At the r2SCAN level, Y3RhIr2In2Ge (Amm2) shows an electrons per atom (filled shells, Y 4d) of 2.0, a band centre from the Fermi level (filled shells, Y 4d) of -2.68 eV, an electrons per atom (filled shells, Rh 4d) of 8.4, a band centre from the Fermi level (filled shells, Rh 4d) of -2.53 eV, an electrons per atom (filled shells, Ir 5d) of 8.2 and a band centre from the Fermi level (filled shells, Ir 5d) of -2.43 eV.
According to r2SCAN, MgTaNbO6 (P-31c) has an electrons per atom (filled shells, Ta 5d) of 2.3, a band centre from the valence band top (filled shells, Ta 5d) of -3.62 eV, an electrons per atom (filled shells, Nb 4d) of 2.5, a band centre from the valence band top (filled shells, Nb 4d) of -3.67 eV, an electrons per atom (filled shells, O 2p) of 4.9 and a band centre from the valence band top (filled shells, O 2p) of -2.22 eV.
At the r2SCAN level, MnFe2AlC (C2/m) shows an electrons per atom (filled shells, C 2p) of 3.6 and a band centre from the Fermi level (filled shells, C 2p) of -5.26 eV.
According to r2SCAN, SrCu4Ge2 (Cmmm) has an electrons per atom (filled shells, Cu 3d) of 9.8, a band centre from the Fermi level (filled shells, Cu 3d) of -3.14 eV, an electrons per atom (filled shells, Ge 4s) of 1.6, a band centre from the Fermi level (filled shells, Ge 4s) of -8.76 eV, an electrons per atom (filled shells, Ge 4p) of 3.5 and a band centre from the Fermi level (filled shells, Ge 4p) of -3.03 eV.
At the r2SCAN level, Pd2Pt7CuSb2 (Cmmm) shows an electrons per atom (filled shells, Sb 5s) of 1.6, a band centre from the Fermi level (filled shells, Sb 5s) of -10.04 eV, an electrons per atom (filled shells, Sb 5p) of 3.1 and a band centre from the Fermi level (filled shells, Sb 5p) of -5.08 eV.
At the r2SCAN+rVV10 level, Rb2Sb4S7 (P-1) shows an electrons per atom (filled shells, Rb 4p) of 6.0, a band centre from the valence band top (filled shells, Rb 4p) of -10.25 eV, an electrons per atom (filled shells, Sb 5s) of 1.8, a band centre from the valence band top (filled shells, Sb 5s) of -8.04 eV, an electrons per atom (filled shells, Sb 5p) of 2.5 and an electrons per atom (filled shells, S 3p) of 4.7.
According to r2SCAN, Ti5In4Al (P4/mmm) has an electrons per atom (filled shells, Ti 3d) of 2.9, a band centre from the Fermi level (filled shells, Ti 3d) of -1.35 eV, an electrons per atom (filled shells, In 5s) of 1.1, a band centre from the Fermi level (filled shells, In 5s) of -6.37 eV, an electrons per atom (filled shells, In 5p) of 2.5 and a band centre from the Fermi level (filled shells, In 5p) of -3.23 eV.
According to r2SCAN, GdCuO2 (R-3m) has an electrons per atom (filled shells, O 2p) of 5.0 and a band centre from the valence band top (filled shells, O 2p) of -3.50 eV.
At the r2SCAN level, La12Co6Al (Im-3) shows an electrons per atom (filled shells, La 5d) of 2.3, a band centre from the Fermi level (filled shells, La 5d) of -1.47 eV, an electrons per atom (filled shells, La 4f) of 0.2, a band centre from the Fermi level (filled shells, La 4f) of -1.14 eV, an electrons per atom (filled shells, Co 3d) of 7.9 and a band centre from the Fermi level (filled shells, Co 3d) of -1.70 eV.
According to r2SCAN+rVV10, PbSCl (C2/m) has an electrons per atom (filled shells, Pb 6s) of 2.0, a band centre from the valence band top (filled shells, Pb 6s) of -7.35 eV, an electrons per atom (filled shells, Pb 6p) of 1.4, an electrons per atom (filled shells, S 3p) of 4.4, a band centre from the valence band top (filled shells, S 3p) of -3.32 eV and an electrons per atom (filled shells, Cl 3p) of 5.5.
At the r2SCAN level, CeCuSe2 (P21/c) shows an electrons per atom (filled shells, Ce 5d) of 1.8, an electrons per atom (filled shells, Ce 4f) of 1.2, a band centre from the valence band top (filled shells, Ce 4f) of -0.38 eV, an electrons per atom (filled shells, Cu 3d) of 9.8, a band centre from the valence band top (filled shells, Cu 3d) of -2.59 eV and an electrons per atom (filled shells, Se 4p) of 4.7.
According to r2SCAN, BaAl2GeSi (P3m1) has an electrons per atom (filled shells, Ba 5p) of 5.9, a band centre from the Fermi level (filled shells, Ba 5p) of -13.79 eV, an electrons per atom (filled shells, Al 3p) of 1.9, a band centre from the Fermi level (filled shells, Al 3p) of -4.24 eV, an electrons per atom (filled shells, Ge 4s) of 1.4 and a band centre from the Fermi level (filled shells, Ge 4s) of -8.38 eV.
According to r2SCAN+rVV10, BaRhBiSb (P4/nmm) has an electrons per atom (filled shells, Bi 6p) of 3.7, a band centre from the Fermi level (filled shells, Bi 6p) of -2.02 eV, an electrons per atom (filled shells, Sb 5s) of 1.7, a band centre from the Fermi level (filled shells, Sb 5s) of -9.99 eV, an electrons per atom (filled shells, Sb 5p) of 3.7 and a band centre from the Fermi level (filled shells, Sb 5p) of -3.41 eV.
According to r2SCAN+rVV10, K2LaPaTe4 (P2/m) has an electrons per atom (filled shells, K 3p) of 6.0, a band centre from the Fermi level (filled shells, K 3p) of -15.25 eV, an electrons per atom (filled shells, La 5d) of 1.9, an electrons per atom (filled shells, La 4f) of 0.2, a band centre from the Fermi level (filled shells, La 4f) of -2.61 eV and an electrons per atom (filled shells, Pa 6d) of 2.4.
According to r2SCAN, Mo2Ru6B (Fm-3m) has an electrons per atom (filled shells, Mo 4d) of 5.0, a band centre from the Fermi level (filled shells, Mo 4d) of -3.02 eV, an electrons per atom (filled shells, Ru 4d) of 7.2, a band centre from the Fermi level (filled shells, Ru 4d) of -3.09 eV, an electrons per atom (filled shells, B 2p) of 2.4 and a band centre from the Fermi level (filled shells, B 2p) of -5.06 eV.
According to r2SCAN, LaY2MgAu4 (R-3m) has an electrons per atom (filled shells, La 5d) of 2.3, a band centre from the Fermi level (filled shells, La 5d) of -2.34 eV, an electrons per atom (filled shells, La 4f) of 0.2, a band centre from the Fermi level (filled shells, La 4f) of -2.24 eV, an electrons per atom (filled shells, Y 4d) of 2.3 and a band centre from the Fermi level (filled shells, Y 4d) of -2.60 eV.
At the r2SCAN level, Y2Ru3Sn5 (Ibam) shows an electrons per atom (filled shells, Y 4d) of 2.0, a band centre from the Fermi level (filled shells, Y 4d) of -2.48 eV, an electrons per atom (filled shells, Ru 4d) of 7.6, a band centre from the Fermi level (filled shells, Ru 4d) of -2.17 eV, an electrons per atom (filled shells, Sn 5s) of 1.3 and a band centre from the Fermi level (filled shells, Sn 5s) of -7.96 eV.
At the r2SCAN level, Sc4NiPt2Ag (R-3m) shows an electrons per atom (filled shells, Sc 3d) of 1.9, a band centre from the Fermi level (filled shells, Sc 3d) of -2.51 eV, an electrons per atom (filled shells, Ni 3d) of 8.9, a band centre from the Fermi level (filled shells, Ni 3d) of -1.88 eV, an electrons per atom (filled shells, Pt 5d) of 9.0 and a band centre from the Fermi level (filled shells, Pt 5d) of -3.92 eV.
According to r2SCAN+rVV10, K3Pb2NpS6 (C2/m) has an electrons per atom (filled shells, K 3p) of 6.0, a band centre from the valence band top (filled shells, K 3p) of -13.28 eV, an electrons per atom (filled shells, Pb 6s) of 1.9, a band centre from the valence band top (filled shells, Pb 6s) of -6.44 eV, an electrons per atom (filled shells, Pb 6p) of 1.5 and an electrons per atom (filled shells, Np 6d) of 2.5.
At the r2SCAN level, ScMn6Ga6 (Imm2) shows an electrons per atom (filled shells, Sc 3d) of 1.9, a band centre from the Fermi level (filled shells, Sc 3d) of -2.03 eV, an electrons per atom (filled shells, Mn 3d) of 5.7, a band centre from the Fermi level (filled shells, Mn 3d) of -2.80 eV, an electrons per atom (filled shells, Ga 4s) of 1.3 and a band centre from the Fermi level (filled shells, Ga 4s) of -6.55 eV.
According to r2SCAN, Au6In5 (Cmmm) has an electrons per atom (filled shells, Au 5d) of 9.6, a band centre from the Fermi level (filled shells, Au 5d) of -4.80 eV, an electrons per atom (filled shells, In 5s) of 1.4, a band centre from the Fermi level (filled shells, In 5s) of -5.16 eV, an electrons per atom (filled shells, In 5p) of 2.0 and a band centre from the Fermi level (filled shells, In 5p) of -3.87 eV.
According to r2SCAN+rVV10, PbSe (P63/mmc) has an electrons per atom (filled shells, Pb 6s) of 1.9, a band centre from the valence band top (filled shells, Pb 6s) of -7.59 eV, an electrons per atom (filled shells, Pb 6p) of 1.6, an electrons per atom (filled shells, Se 4p) of 4.6 and a band centre from the valence band top (filled shells, Se 4p) of -2.40 eV.
According to r2SCAN, Pd8AsP2 (Cm) has an electrons per atom (filled shells, Pd 4d) of 9.2, a band centre from the Fermi level (filled shells, Pd 4d) of -3.23 eV, an electrons per atom (filled shells, As 4s) of 1.7, a band centre from the Fermi level (filled shells, As 4s) of -11.64 eV, an electrons per atom (filled shells, As 4p) of 3.5 and a band centre from the Fermi level (filled shells, As 4p) of -4.41 eV.
According to r2SCAN, FeNiPtCu (I-4m2) has an electrons per atom (filled shells, Cu 3d) of 9.7 and a band centre from the Fermi level (filled shells, Cu 3d) of -2.89 eV.
According to r2SCAN+rVV10, RaHI (P4/nmm) has an electrons per atom (filled shells, H 1s) of 1.7, a band centre from the valence band top (filled shells, H 1s) of -0.93 eV, an electrons per atom (filled shells, I 5p) of 5.7 and a band centre from the valence band top (filled shells, I 5p) of -1.89 eV.
At the r2SCAN+U level, Ba2YCu2InO7 (P4/mmm) shows an electrons per atom (filled shells, In 5s) of 0.8, a band centre from the valence band top (filled shells, In 5s) of -4.46 eV, an electrons per atom (filled shells, In 5p) of 0.8, a band centre from the valence band top (filled shells, In 5p) of -2.40 eV, an electrons per atom (filled shells, O 2p) of 5.1 and a band centre from the valence band top (filled shells, O 2p) of -2.24 eV.
At the r2SCAN level, SrAuAl6 (P4/mmm) shows an electrons per atom (filled shells, Au 5d) of 9.5, a band centre from the Fermi level (filled shells, Au 5d) of -6.45 eV, an electrons per atom (filled shells, Al 3p) of 2.4 and a band centre from the Fermi level (filled shells, Al 3p) of -3.34 eV.
According to r2SCAN+rVV10, KZnSb (P-6m2) has an electrons per atom (filled shells, K 3p) of 6.0, a band centre from the valence band top (filled shells, K 3p) of -14.67 eV, an electrons per atom (filled shells, Zn 3d) of 10, a band centre from the valence band top (filled shells, Zn 3d) of -7.33 eV, an electrons per atom (filled shells, Sb 5s) of 1.8 and a band centre from the valence band top (filled shells, Sb 5s) of -9.09 eV.
According to r2SCAN+U, Ba2CuMgFe2F14 (C2/c) has an electrons per atom (filled shells, F 2p) of 5.7 and a band centre from the valence band top (filled shells, F 2p) of -2.63 eV.
According to r2SCAN, Np2AsON (P3m1) has an electrons per atom (filled shells, As 4p) of 3.5, a band centre from the Fermi level (filled shells, As 4p) of -1.92 eV, an electrons per atom (filled shells, O 2p) of 4.6, a band centre from the Fermi level (filled shells, O 2p) of -5.24 eV, an electrons per atom (filled shells, N 2p) of 3.7 and a band centre from the Fermi level (filled shells, N 2p) of -3.29 eV.
At the r2SCAN+U level, Cs2AgCuF6 (I4/mmm) shows an electrons per atom (filled shells, Cs 5p) of 6.0, a band centre from the valence band top (filled shells, Cs 5p) of -5.71 eV, an electrons per atom (filled shells, Ag 4d) of 9.4, a band centre from the valence band top (filled shells, Ag 4d) of -2.73 eV, an electrons per atom (filled shells, Cu 3d) of 9.1 and a band centre from the valence band top (filled shells, Cu 3d) of -3.39 eV.
At the r2SCAN level, La2Ni4CuB4 (C2/m) shows an electrons per atom (filled shells, Cu 3d) of 9.6, a band centre from the Fermi level (filled shells, Cu 3d) of -3.45 eV, an electrons per atom (filled shells, B 2p) of 2.7 and a band centre from the Fermi level (filled shells, B 2p) of -4.30 eV.